LAK + defect scattering theory predicts that the B_Si defect in TiSi2 (Cmcm) (Wyckoff 4c site of Si, shortest interatomic distance 2.51 Å (to Si)) (remark: not checked against measurements; may not be converged with the cell's size) has a Tr(Δρ0)/(3c) (c → 0) of 2.91 μΩ cm per at.%.
r2SCAN+rVV10 gives a free-standing (-201) nanosheet of β-Ga2O3 (C2/m) containing 6 layers of cations (indexed on a 12.2 × 3.0 × 5.8 Å cell, 2×1 cell, with 1 × (3 O replaced by 2 N) on each face per 45 Å² cell) (remark: not checked against measurements) a layer-averaged cation Bader charge (cation layer 1 from the surface, mean of top and bottom) of 1.86 e, a layer-averaged cation Bader charge (cation layer 2 from the surface, mean of top and bottom) of 1.84 e and a layer-averaged cation Bader charge (cation layer 3 from the surface, mean of top and bottom) of 1.93 e.
LAK with a full core hole on r2SCAN geometries predicts that an O atom (neighbours Zn at 1.88 Å (which has 4 O), Zn at 1.91 Å (4 O), In at 2.07 Å (5 O); 3.73 Å from the defect) at an O vacancy (charge 0; the missing O was bonded to 3 In; nearest metals In at 2.0 Å, Zn at 2.2 Å, In at 2.4 Å, In at 2.5 Å and In at 2.9 Å) in a-InGaZnO (In:Ga:Zn = 5:1:3) (broadened by 1 eV, energy scale aligned to the experimental peak of ZnO) (remark: such values missed their lab check; a learned potential made the glass; the structure isn't a minimum in HSE06; it may ionize in a larger cell) has a photon energy at which the O K-edge absorption cross section first reaches 0.25 Mb of 531.44 eV, a centre of gravity of the oxygen K-edge X-ray absorption spectrum over 528–548 eV of 538.50 eV, an O K-edge XANES peak energy (peak 1 of 3) of 536.5 eV, an energy of the 2nd of 3 peaks in the O K-edge XANES of 540.0 eV and a position of the 3rd of 3 oxygen K-edge X-ray absorption peaks of 546.5 eV.
RPBE on rescaled rev-vdW-DF2 geometries predicts that tin incorporated at one Si lattice site 1.9 Å beneath the NbSi2(10-12) surface (Si-terminated) (remark: the same calculation in rev-vdW-DF2 missed its lab check on pure metals) has a substitutional energy of Sn at the Si site (reference states: crystalline α-Sn and Si) of 1.72 eV and a ΔE_seg (this site minus the equivalent site at 4.1 Å depth) of 0.10 eV.
a collision-limit estimate on CCSD(T)//PBE0-D3(BJ) gives the gas-phase reaction GaH3(CO) → GaH3 + CO (remark: not checked against measurements; at the collision or kT/h limit) an upper-bound log10 k(p→∞) at 300 °C, with k in s⁻¹ of 13.1 and an upper-bound log10 k(p→∞) at 400 °C, with k in s⁻¹ of 13.1.
ωB97X-D3(BJ) predicts that gaseous SnMe3(Me-amd)⁻ (doublet, rearranged, anion of: (N,N'-dimethylacetamidinato)trimethyltin) (remark: the ion is at best metastable) has a Sn partial atomic charge (Hirshfeld) of 0.32 e and an integrated spin density on the Sn atom (Hirshfeld partitioning) of 0.51.
B3LYP-D4/C-PCM predicts that the fifth intermediate in the aqueous cleavage of the Si-N bond of Si(NH2)F2-NH2 (a cluster model of silicon nitride) by HF with H3O⁺ (3 further explicit waters, etchant at 1 mol/L, its parts already together, associative path; at this point: adduct) has a length of the Si–N bond to the leaving group of 1.928 Å, a Si–O bond distance (new bond) of 1.759 Å and an angle subtended at the central atom by the added group and the leaving group of 91 degrees.
scalar-relativistic MP2 gives an isolated pair of neutral Rh and Tl atoms (lowest electronic state found, relative to the separate atoms) (remark: not checked against measurements; lacks spin-orbit coupling, which matters here; far from CCSD(T), as second order isn't enough) a two-body interaction energy at 1.8 Å separation of 5.488 eV and a two-body interaction energy at 2 Å separation of -0.360 eV.
HSE06 hybrid DFT gives an added F atom (bonded to 1 Si at 1.57 Å; 3.3 Å into the amorphous SiO2 from the interface at the Si face (0001) of 4H-SiC) at an O dangling bond (backed by one Si) with F in place of the O (charge 0; 3.3 Å into the amorphous SiO2 from the interface at the Si face (0001) of 4H-SiC) in a stack of SiO2 on the polar faces of 4H-SiC (remark: one small model of the interface) an IAO partial charge on F in the ground state of -0.53 e.
transition-state theory on optB88-vdW//r2SCAN+rVV10 predicts that the reaction C4H9* → C4H8 + H* at a full inhibitor layer of butanethiol (bound by BuSH → C4H9* + S* + ½ H2; 2.7 per nm²) on W (110), bare (1.48 nm² supercell) (remark: r2SCAN+rVV10 missed its lab check on layers' densities and losses) has an Arrhenius Ea of the forward reaction at 250 °C of 0.22 eV, a log10[k₊ (s⁻¹)] for the forward reaction at 250 °C of 11.2, a log10 of the rate constant of the reverse reaction in s⁻¹ at 250 °C of 10.8, a −kB d ln k_des/d(1/T) of the gaseous product at 250 °C of 1.02 eV and a lg(k_des/s⁻¹) for gaseous product desorption, T = 250 °C of 8.6.
rev-vdW-DF2 gives the splitting of cyclo[CH2CH2CH2CHCH2CH2CHCH] into cycloocta-1,5-diene and atomic hydrogen on rhodium (211) (all species adsorbed) (cod: 1,5-cyclooctadiene) a r(C···H) of the scissile bond in the transition structure of 1.51 Å, a magnitude of the imaginary frequency at the transition state in the rigid-slab approximation of 826 1/cm, a total net Bader charge of the adsorbed species in the TS geometry of -0.01 e and a ZPVE correction to the forward barrier height of -0.08 eV.
PBE0-D3(BJ)/SMD//B3LYP-D4 gives the aqueous reaction Si(CH3)3(OSi(OH)3) + NH2OH → Si(CH3)3(ONH2) + Si(OH)4 (undissociated molecules at 1 mol/L in pure water, no explicit solvent) (remark: checked against only a few measurements) a ΔG_rxn at 25 °C of 17.8 kJ/mol.
rev-vdW-DF2 gives Al-terminated RuAl(100) slab with adsorbed cyclo[CH2CH2CH2CH2CH2CH] a shortest C–Al bond length between adsorbate and surface of 2.04 Å and a r(C–C) within the adsorbate of 1.53 Å.
scalar-relativistic r2SCAN predicts that an isolated C⁰–Cr⁰ atom pair (lowest-energy state found, with respect to the isolated atoms) (remark: not checked against measurements) has a two-body interaction energy at 1.4 Å separation of -2.028 eV.
DFT (PBEsol) gives randomly distributed substitutional Co on Si sites in CoSi (P2_13) (12% Si-site defects, equivalent to 6.2 in every 100 lattice sites, spins initialized ferromagnetically) an rms displacement u_rms of atoms from their lattice sites of 0.08 Å and a largest principal strain against the perfect crystal at equal volume (in any cell, uncertain by up to 2 points) of 0.5 %.
HSE06 (relaxed in HSE06) predicts that Cl on O's site in amorphous In-Zn oxide (In:Zn = 2:1) (at an O site originally bonded to In at 2.11 Å, In at 2.14 Å, In at 2.16 Å, Zn at 2.39 Å) (remark: a learned potential made the glass; not checked against measurements; one site in one model; includes a lasting rearrangement of the glass) has an E_CBM - E(-/+) of -0.68 eV.
DFT (PBEsol) predicts that diffusion of the Si vacancy along the coincidence interface of tetragonal MoSi2(110) with Ti(0001) (4:9 surface unit cells, twist angle 0.1°, in-plane strain in Ti of 2.8% and 2.5%) (remark: the same calculation in r2SCAN missed its lab check; an idealized interface) has a [-111] migration barrier of 2.00 eV, an Em in the plane, perpendicular to [-111] of 2.00 eV, a minimum migration barrier over directions, relative to the bulk value of 1.42 eV and a migration barrier in the easiest direction minus the bulk's, plus the segregation energy of -0.26 eV.
HSE06 hybrid DFT predicts that the As_Ga defect in cubic GaP has a closest arsenic–phosphorus distance, charge state 0 of 2.42 Å, a magnitude of the As displacement from its lattice site for defect charge 0 of 0.19 Å, a closest arsenic–phosphorus distance, charge state -1 of 2.39 Å and a magnitude of the As displacement from its lattice site for defect charge -1 of 0.79 Å.
ωB97M-V//r2SCAN+rVV10 gives the reaction O-H* + HfCp(NMe2)3 → O-Hf(C5H5)(NMe2)2* + HNMe2 (HfCp(NMe2)3 = (cyclopentadienyl)tris(dimethylamido)hafnium) at a full inhibitor layer of pivalic acid (bound by tBuCOOH + OH* → C5H9O2* + H2O; 3.3 per nm²) on amorphous HfO2 surface bearing 6.7 OH groups per nm² (1.19 nm² supercell) (remark: not checked against measurements; a surface atom is drawn up, over an unknown barrier; one patch of a glass that a learned potential made) a reaction energy from the separated reactants to the adsorbed products of 1.11 eV and a reaction energy between isolated reactants and isolated products of 1.06 eV.
r2SCAN meta-GGA gives an O vacancy near the interface of monoclinic HfO2(001) on amorphous SiO2 (0.2 Å into the monoclinic HfO2 from interface 1, at a site bonded to 2 Hf + 1 Si) (remark: one site in one model; the defect moves or rebonds away from this site; the same calculation in HSE06 missed its lab check) a height of the +2/0 charge-state transition level above the valence band maximum of monoclinic HfO2 of 3.39 eV.
RPBE//r2SCAN+rVV10 gives a neutral Al atom on Ga's site in GaN (0001) surface, 2×2, Ga adatoms, otherwise adsorbate-free (1.05 nm² surface cell) (remark: r2SCAN+rVV10 missed its lab check) a segregation energy from the fifth atomic layer to an adatom's place (negative if favourable) of 2.26 eV, a segregation energy from the fifth atomic layer to the top atomic layer (a site that bears an adatom) (negative if favourable) of 0.61 eV, a segregation energy from the fifth atomic layer to the top atomic layer (a threefold site) (negative if favourable) of 0.39 eV and a segregation energy from the fifth to the third atomic layer (negative if favorable) of -0.09 eV.
r2SCAN+rVV10 gives the etch step (*O)SiF3 + COF2(g) → *OCOF + SiF4(g) (COF2 breaking the last Si-O back bond; once the site has reacted with 1 HF) on SiO2 (amorphous, F coverage 4.1 nm⁻²) (Si site with initial Si-F bond lengths of 1.56, 1.57 and 1.57 Å and Si-O of 1.61 Å, cleavage of the 1.61 Å bond, 1.45 nm² surface cell) (remark: this method missed its lab check on barriers; one patch of a glass that a learned potential made; one site of one small amorphous model; the surface is metastable, as it has a lower form) an Ea (from the adsorbed state) of 1.21 eV, a ΔETS vs. isolated reactants of 0.93 eV, a backward barrier from the surface-bound products of 1.63 eV and an effective activation energy Ea,eff (largest rise from any state to any subsequent state, desorption included) of 1.21 eV.
DFT (PBEsol) gives perovskite CaTiO3 ((111) film at +2% biaxial strain, space group Pc, pseudocubic axes a ≤ b ≤ c, single domain at 0 K and fixed strain) (remark: the same calculation in r2SCAN+rVV10 missed its lab check; the cell is polar, so this may be a frozen ferroelectric's response; r2SCAN+rVV10 overestimates undoped CaTiO3's permittivity) an avg. static dielectric constant κ of 192, a static out-of-plane permittivity of 205, a static k-value in the a direction of 244, a static εr along b of 244 and a static dielectric constant along c of 88.4.
r2SCAN meta-GGA gives purple plague (AuAl2) (Fm-3m) an a-axis lattice constant of 6.0121 Å. Experiment gives it a = 5.997 Å (cF12).